Computed values

In-Ga-Zn oxide (amorphous, 4:2:3 metal atomic ratio), O atom (bonded to 1 In, 1 Ga and 1 Zn; 3.67 Å from the defect) at an O vacancy holding one H (charge -1; as H on metal; the missing O was bonded to 2 In and 1 Ga; nearest metals In at 1.8 Å, In at 1.8 Å, Ga at 2.1 Å, In at 3.1 Å and Ga at 3.2 Å)
functional: HSE06 on r2SCAN geometries
remark: such values missed their lab check; a learned potential made the glass; it may ionize in a larger cell; metals trap two of the electrons, and in HSE06 such forms are almost never as stable as charge +1
¹⁷O quadrupolar coupling constant C_Q: 4.41 MHz

amorphous In-Zn mixed oxide with a molar In-to-Zn ratio of 5:1, O atom (bonded to 4 In and 1 Zn; 3.06 Å from the defect) at interstitial H (charge +1; as a hydroxyl; nearest metals Zn at 2.4 Å, In at 2.6 Å, Zn at 2.7 Å, In at 2.7 Å and In at 2.8 Å)
functional: HSE06 on r2SCAN geometries
remark: such values missed their lab check; a learned potential made the glass
¹⁷O quadrupolar coupling constant C_Q: -2.06 MHz

amorphous Ga-Zn mixed oxide with a molar Ga-to-Zn ratio of 2:1, O atom (bonded to 2 Ga and 1 Zn; 3.94 Å from the defect) at an O vacancy with one H 2.6 Å away (charge -1; as H on metal; the missing O was bonded to 3 Ga; the metals nearest to the vacant site are Ga at 1.4 Å, Ga at 1.6 Å, Ga at 2.2 Å, Ga at 3.4 Å and Zn at 3.4 Å)
functional: HSE06 on r2SCAN geometries
remark: such values missed their lab check; a learned potential made the glass; metals trap two of the electrons; the sign means little, as η is near 1
¹⁷O quadrupolar coupling constant C_Q: 4.17 MHz

amorphous In-Ga mixed oxide with a molar In-to-Ga ratio of 1:2, O atom (bonded to 2 In and 2 Ga; 2.44 Å from the defect) at an O vacancy (charge 0; the missing O was bonded to 1 In and 2 Ga; nearest metals Ga at 1.5 Å, In at 1.5 Å, Ga at 2.5 Å, Ga at 3.3 Å and In at 3.4 Å)
functional: HSE06 on r2SCAN geometries
remark: such values missed their lab check; a learned potential made the glass
¹⁷O quadrupolar coupling constant C_Q: 2.89 MHz

In-Ga-Zn oxide (amorphous, 1:3:6 metal atomic ratio), O atom (bonded to 1 Ga and 3 Zn; to 1 In, 1 Ga and 2 Zn without the defect; 3.44 Å from the defect) at interstitial H (charge -1; as a hydroxyl; nearest metals Zn at 2.6 Å, Zn at 2.6 Å, Zn at 2.6 Å, Ga at 2.7 Å and Zn at 2.7 Å)
functional: HSE06 on r2SCAN geometries
remark: such values missed their lab check; a learned potential made the glass; metals trap two of the electrons, and in HSE06 such forms are almost never as stable as charge +1; includes a lasting rearrangement of the glass
¹⁷O quadrupolar coupling constant C_Q: -2.21 MHz

amorphous In-Ga mixed oxide with a molar In-to-Ga ratio of 1:1, O atom (bonded to 2 In and 1 Ga; 3.55 Å from the defect) at interstitial H (charge +1; as a hydroxyl; nearest metals In at 2.6 Å, In at 2.6 Å, In at 3.0 Å, In at 3.4 Å and In at 3.4 Å)
functional: r2SCAN meta-GGA
remark: such values missed their lab check; a learned potential made the glass; the sign means little, as η is near 1
¹⁷O quadrupolar coupling constant C_Q: -2.59 MHz
EFG asymmetry parameter η: 0.92

In-Ga-Zn oxide (amorphous, 3:1:1 metal atomic ratio), O atom (bonded to 2 In, 1 Ga and 1 Zn; 2.79 Å from the defect) at an O vacancy with one H 3.6 Å away (charge -1; as H on metal; the missing O was bonded to 2 In and 1 Zn; the metals nearest to the vacant site are In at 1.6 Å, In at 2.1 Å, In at 2.2 Å, Zn at 2.6 Å and Zn at 3.1 Å)
functional: r2SCAN meta-GGA
remark: such values missed their lab check; a learned potential made the glass; it may ionize in a larger cell; metals trap two of the electrons, and in HSE06 such forms are almost never as stable as charge +1
¹⁷O quadrupolar coupling constant C_Q: -2.16 MHz
EFG asymmetry parameter η: 0.53

amorphous In-Ga oxide (In:Ga = 2:1), O atom (bonded to 3 In and 1 Ga at 1.86 to 2.56 Å), defect-free, quenched sample 3
functional: HSE06 on r2SCAN geometries
remark: such values missed their lab check; a learned potential made the glass
¹⁷O quadrupolar coupling constant C_Q: 4.41 MHz

amorphous Ga-Zn mixed oxide with a molar Ga-to-Zn ratio of 1:2, O atom (bonded to 1 Ga and 3 Zn; 3.09 Å from the defect) at interstitial H (charge -1; as a hydroxyl; nearest metals Ga at 2.5 Å, Zn at 2.6 Å, Zn at 2.7 Å, Zn at 2.8 Å and Ga at 2.8 Å)
functional: LAK on r2SCAN geometries
remark: such values missed their lab check; a learned potential made the glass; metals trap two of the electrons, and in HSE06 such forms are almost never as stable as charge +1
¹⁷O quadrupolar coupling constant C_Q: -3.52 MHz

In-Ga-Zn oxide (amorphous, 1:4:1 metal atomic ratio), O atom (bonded to 1 In and 2 Ga; to 2 In and 2 Ga without the defect; 3.10 Å from the defect) at an O vacancy (charge 0; the missing O was bonded to 3 Ga; nearest metals Ga at 1.2 Å, Ga at 1.7 Å, Ga at 3.0 Å, Zn at 3.1 Å and Ga at 3.5 Å)
functional: HSE06 on r2SCAN geometries
remark: such values missed their lab check; a learned potential made the glass
¹⁷O quadrupolar coupling constant C_Q: -3.10 MHz

amorphous In-Ga-Zn oxide (In:Ga:Zn = 10:1:1), O atom (bonded to 3 In; 3.19 Å from the defect) at an O vacancy with one H 3.6 Å away (charge -1; as H on metal; the missing O was bonded to 3 In and 1 Zn; the metals nearest to the vacant site are In at 1.7 Å, In at 2.0 Å, In at 2.3 Å, In at 3.5 Å and In at 3.9 Å)
functional: HSE06 on r2SCAN geometries
remark: such values missed their lab check; a learned potential made the glass; it may ionize in a larger cell; metals trap two of the electrons, and in HSE06 such forms are almost never as stable as charge +1
¹⁷O quadrupolar coupling constant C_Q: -3.47 MHz

amorphous In-Zn mixed oxide with a molar In-to-Zn ratio of 1:1, O atom (bonded to 2 In and 2 Zn at 1.95 to 2.21 Å), quenched structure 7, no defects
functional: HSE06 on r2SCAN geometries
remark: such values missed their lab check; a learned potential made the glass
¹⁷O quadrupolar coupling constant C_Q: 3.24 MHz

amorphous In-Zn mixed oxide with a molar In-to-Zn ratio of 1:2, O atom (bonded to 2 In and 2 Zn; 2.72 Å from the defect) at an O vacancy holding one H (charge +1; as H on metal; the missing O was bonded to 1 In and 3 Zn; nearest metals Zn at 1.7 Å, Zn at 2.0 Å, Zn at 2.3 Å, In at 2.8 Å and In at 3.1 Å)
functional: r2SCAN meta-GGA
remark: such values missed their lab check; a learned potential made the glass; includes a lasting rearrangement of the glass
¹⁷O quadrupolar coupling constant C_Q: 2.63 MHz
EFG asymmetry parameter η: 0.45

amorphous In-Ga oxide (In:Ga = 1:5), O atom (bonded to 3 Ga; 3.46 Å from the defect) at interstitial H (charge +1; as a hydroxyl; nearest metals Ga at 2.5 Å, Ga at 2.6 Å, In at 2.8 Å, Ga at 2.8 Å and In at 2.9 Å)
functional: r2SCAN meta-GGA
remark: such values missed their lab check; a learned potential made the glass
¹⁷O quadrupolar coupling constant C_Q: 4.14 MHz
EFG asymmetry parameter η: 0.89

In-Ga-Zn oxide (amorphous, 3:2:1 metal atomic ratio), O atom (bonded to 2 Ga and 1 Zn; 2.64 Å from the defect) at an O vacancy holding one H (charge -1; as H on metal; the missing O was bonded to 1 In, 1 Ga and 2 Zn; nearest metals Ga at 1.8 Å, Zn at 1.8 Å, In at 2.4 Å, Zn at 2.4 Å and Ga at 2.6 Å)
functional: r2SCAN meta-GGA
remark: such values missed their lab check; a learned potential made the glass; it may ionize in a larger cell; metals trap two of the electrons, and in HSE06 such forms are almost never as stable as charge +1
¹⁷O quadrupolar coupling constant C_Q: 5.02 MHz
EFG asymmetry parameter η: 0.30

amorphous form of InGaZnO₄, O atom (bonded to 1 In, 1 Ga and 1 Zn; 3.55 Å from the defect) at interstitial H (charge +1; as a hydroxyl; nearest metals Ga at 2.5 Å, Ga at 2.5 Å, In at 2.8 Å, In at 2.8 Å and Ga at 3.2 Å)
functional: HSE06 on r2SCAN geometries
remark: such values missed their lab check; a learned potential made the glass; includes a lasting rearrangement of the glass
¹⁷O quadrupolar coupling constant C_Q: 6.25 MHz